Calculated properties

| compound | system | theory | remark | electric quadrupole coupling constant C_Q of the O-17 nucleus [MHz] |
|---|---|---|---|---|
| InGaZnO4 in a low-density amorphous state at 5.53 g/cm³ | O atom (bonded to 4 In at 2.13 to 2.43 Å), pristine, quenched model 3 | r2SCAN with semicore states | such values missed their lab check; a learned potential made the glass | 3.34 |